Computed values

Calculations on the gas-phase reaction Rh(EtCp)(C2H4)2 + H2 → RhH(C2H4)2 + EtCpH with PBE0-D3(BJ) (remark: not checked against measurements) yield a reaction enthalpy at 298 K of 164.8 kJ/mol and a reaction entropy at 298 K and 1 bar of 83 J/(mol K). With r²SCAN+rVV10, we obtain for lone bismuth adatom on suspended monolayer 1H-WS<sub>2</sub> with a tungsten monovacancy (at the transition state for passing through) a distance from the sheet's mid-plane of 1.70 Å, a Bader charge of Bi of 1.00 e, a Hirshfeld moment of Bi of 0.53 μB, a net spin moment of 3 μB, a shortest Bi-S distance of 2.52 Å and a deformation energy of the sheet of 2.11 eV. Calculations on extra O atom at an interstitial site near the amorphous HfO<sub>2</sub>/amorphous In<sub>3</sub>GaZn<sub>2</sub>O<sub>8</sub> interface (0.9 Å into the amorphous HfO2 from interface 1, bonded to 2 Hf + 1 O at charge +1, bonded to 1 Hf + 1 In + 1 Zn at charge -2, Fermi level at the VBM of amorphous In3GaZn2O8, against O2 molecules) with HISS (remark: one site in one model; not checked against measurements) yield a formation energy (charge +1) of -0.92 eV, a formation energy (charge 0) of 0.65 eV, a formation energy (charge -1) of 3.22 eV and a formation energy (charge -2) of 4.87 eV. Calculations on an O atom (bonded to 1 In and 2 Ga; 2.47 Å from the defect) at an O vacancy (charge +2; the missing O was bonded to 1 In and 2 Ga; nearest metals Ga at 1.7 Å, Ga at 1.8 Å, In at 2.1 Å, Ga at 3.0 Å and Ga at 3.2 Å) in amorphous In-Ga oxide (In:Ga = 1:1) with r2SCAN (remark: such values missed their lab check; a learned potential made the glass) yield a quadrupole coupling C_Q of ¹⁷O of 5.09 MHz and a field-gradient asymmetry η of 0.41. With r²SCAN+rVV10//rev-vdW-DF2, we obtain for H atom transfer from adsorbed CH<sub>3</sub>O to the Si-terminated C54-TiSi<sub>2</sub>(111) surface, leaving HCHO* (remark: the same calculation in rev-vdW-DF2 missed its lab check) an activation barrier from the adsorbed reactant of 1.42 eV. With r²SCAN+rVV10, we obtain for a free-standing (-111) film of 5 cation layers cut from monoclinic (P21/c) HfO2 (with 2 × (O replaced by NH) on each face per 44 Å² cell) (remark: not checked against measurements) a surface energy (mean of both faces, relative to the crystal and free NH3 and H2O at 0 K) of 2.21 J/m2, an energy relative to the bulk monoclinic (P21/c) phase and free NH3 and H2O at 0 K of 602.3 meV per cation and an energy change from the bare film (per O replaced by NH, taking up NH3 and giving off H2O, negative if favorable) of 0.966 eV. With PBEsol ΔSCF on r²SCAN geometries, we obtain for the C-C pair (C<sub>Si</sub>–C<sub>Si</sub>) in beta-silicon nitride (P6<sub>3</sub>/m, No. 176) (charge -2, atom: N with 2 C at 1.45 Å and 1 Si at 1.79 Å, 1.5 Å from the defect) (remark: such values missed their lab check) a core-level N 1s binding-energy shift (relative to the same site in the perfect crystal) of -0.11 eV and a core-level N 1s binding-energy shift (relative to the mean over N's sites in the perfect crystal) of -0.01 eV. With rev-vdW-DF2, we obtain for CH2CH adsorbed on Si-terminated TaSi2(10-12) a net Bader charge on the adsorbate of -1.25 e, a work function change on adsorption (one adsorbate per 1.53 nm²) of -0.30 eV and a highest harmonic wavenumber of the adsorbate of 3043 cm-1. Calculations on the As-N pair (As<sub>Si</sub>–N<sub>O</sub>) in quartz (silica) (P3<sub>2</sub>21, No. 154) (charge -1, spin 1/2, about C1 symmetry, nucleus: As with 1 N at 1.70 Å and 3 O at 1.80 to 1.95 Å, part of the defect and with the most spin) with r²SCAN on HSE06 geometries (remark: this charge is never the stable one) yield a quadrupole coupling eQVzz/h of ⁷⁵As of -200 MHz and a net spin on the atom (in its Voronoi cell) of 0.369 electrons. With r²SCAN-D4/SMD//B3LYP-D4, we obtain for the aqueous cleavage of the Si-O bond of Si(OH)-O at a corner of the prism Si6O9, on the edge between its two triangles, whose other corners bear H (a cluster model of SiO2) by OH⁻ (3 further explicit waters, etchant at 1 mol/L, associative path) (remark: this method missed its lab check) a Gibbs energy barrier at 25 °C (largest rise from the reactants or any minimum reached first) of 65.5 kJ/mol and a log10 of the Eyring rate per bond in s⁻¹ (25 °C, 1 mol/L of etchant) of 1.3. Calculations on a regular Si-Si bond + S near the SiO<sub>2</sub>/Si(001) interface (model 3) (1.6 Å into the Si from interface 1) with r2SCAN (remark: one site in one model; not checked against measurements) yield a passivation reaction energy (negative if exothermic) exchanging atoms with orthorhombic S8 (Fermi level at mid-gap of Si) of -0.62 eV and a passivation reaction energy (negative if exothermic) from H2S, releasing H2 (Fermi level at mid-gap of Si) of -0.34 eV. With r2SCAN, we obtain for an O vacancy near the interface of Al2O3 on Ge(001) (0.4 Å into the amorphous Al2O3 from interface 1, the upper (001) face of Ge against Al2O3, total charge 0, reaction: among the atoms of the O vacancy + H2, a step that breaks Ge-H, Ge-H and Al-O and forms Ge-H, Ge-H, Ge-O, O-Al, Al-O and Al-H) (remark: one path at one site in one model; not checked against measurements) a reaction energy (final less initial state) of 0.44 eV. With transition-state theory on HSE06-D3(BJ)//r²SCAN+rVV10, we obtain for the reaction HfCl4 → HfCl3* + Cl* on F-terminated amorphous Al<sub>2</sub>O<sub>3</sub> (7.2 F nm⁻²) (1.11 nm² cell, gas at 10 Pa) (remark: r2SCAN+rVV10 missed its lab check on sticking probabilities; an unconfirmed saddle; includes a rearrangement of the surface; one patch of a glass that a learned potential made; the product can fall back, so it assumes a further step that takes 1 s; the slab has a lower form; with estimated vibrations) a log10 of the net rate per site in s⁻¹, ignoring competing reactions (150 °C) of 4.1, a log10 of the net rate per site in s⁻¹, ignoring competing reactions (250 °C) of 3.6, a log10 of the net rate per site in s⁻¹, ignoring competing reactions (350 °C) of 2.1 and a log10 of the net rate per site in s⁻¹, ignoring competing reactions (450 °C) of -0.1. With r²SCAN + SOC, we obtain for La3PbC (Pm-3m) (r2SCAN structure) a ballistic conductance per area (across the (001) plane) of 0.285 ×10¹⁵ S/m², a ballistic conductance per area (across the (110) plane) of 0.290 ×10¹⁵ S/m² and a ballistic conductance per area (across the (111) plane) of 0.293 ×10¹⁵ S/m². Calculations on MoO2Cl2 adsorbed on a full inhibitor layer of butanal (bound by butanal → C4H7O* + ½ H2; 5.6 per nm²), less one molecule per cell, on clean TiN(100) surface (1.78 nm² cell, gas at 10 Pa) with transition-state theory on rev-vdW-DF2//r²SCAN+rVV10 (remark: not checked against measurements; with estimated vibrations) yield a log10 of the equilibrium fractional coverage by the intact molecule, ignoring reactions (400 °C) of -4.3. With rev-vdW-DF2//r²SCAN+rVV10, we obtain for the reaction Al* + 3 F* + 3 Hhfac(g) → Al(hfac)3(g) + 3 HF(g) at the added Al atom (originally bonded to 5 F) on α-AlF<sub>3</sub>(01-12) plus one AlF<sub>3</sub> unit (1.92 nm² cell) (remark: r2SCAN+rVV10 missed its lab check on which materials etch) an overall reaction energy per atom removed of 1.63 eV. With PBE0-D3(BJ)/SMD//B3LYP-D4, we obtain for the Si–O bond-breaking reaction of the SiO<sub>2</sub> model cluster Si(OSiH<sub>3</sub>)(OH)<sub>2</sub>-OSiH<sub>3</sub> with HF and HCl in water (3 further explicit waters, etchant at 1 mol/L, its parts already together, associative path) (remark: this method missed its lab check) a Gibbs energy of the product complex relative to the separated reactants (25 °C) of 7.5 kJ/mol. Calculations on the gas-phase dissociation RhCp(NH3) → RhCp + NH3 with PBE0-D3(BJ)//ωB97X-D3(BJ) (remark: not checked against measurements) yield a bond dissociation energy at 0 K of 1.05 eV. With ωB97M-V//ωB97X-D3(BJ), we obtain for the gas-phase dissociative electron attachment e⁻ + SiMe2F2 → SiMeF2⁻ + CH3 (remark: not checked against measurements) a thermochemical threshold energy at 0 K of 2.54 eV. Calculations on the reaction PF* → F* + P* on Si-terminated tetragonal MoSi2(112) with r²SCAN+rVV10//rev-vdW-DF2 (remark: the same calculation in rev-vdW-DF2 missed its lab check) yield an activation barrier from the adsorbed reactant of 0.48 eV. With RPBE//rev-vdW-DF2, we obtain for SiCl<sub>2</sub>CH<sub>3</sub>* → CH<sub>3</sub>* + SiCl<sub>2</sub>* over the Si-terminated (011) facet of IrSi (b < a < c) (remark: not checked against measurements) a reaction energy (each species adsorbed separately) of -0.47 eV. Calculations on O interstitial in low-density amorphous InGaZnO<sub>4</sub> (5.53 g/cm³) (at a site where it rests at charge 0 as a peroxide ion, with O bonded to Zn at 1.96 Å, In at 2.13 Å, and O bonded to In at 2.18 Å, In at 2.24 Å, In at 2.33 Å, Fermi level at the conduction band minimum, against ½O2) with HSE06 (relaxed in HSE06) (remark: a learned potential made the glass; not checked against measurements, and a related check on crystals missed; one site in one model; includes a lasting rearrangement of the glass) yield a formation energy (charge -1) of 0.35 eV and a formation energy (charge -2) of -0.95 eV. With RPBE//rev-vdW-DF2, we obtain for loss of one H atom from adsorbed CH<sub>3</sub>NH<sub>2</sub> to the surface, forming CH<sub>2</sub>NH<sub>2</sub>* and H*, on Al-terminated Al<sub>3</sub>Ti(110) (remark: not checked against measurements) a reaction energy (each species adsorbed separately) of 0.57 eV. With r²SCAN + one-dimensional multiphonon theory with HSE06 coupling, we obtain for a P-for-O substitution (P<sub>O</sub>) in bixbyite indium(III) oxide (Ia-3, No. 206) (net spin 1 μB at charge +2 and 0 μB at charge +1) (remark: it has rearranged away from the named sites; one charge is never the lowest (negative U); the host also self-traps holes; the repulsion is overstated; such values missed their lab check badly, and real capture can be far faster) a direct multiphonon capture cross-section at 300 K (hole capture at charge +1) of 9.2e-22 cm².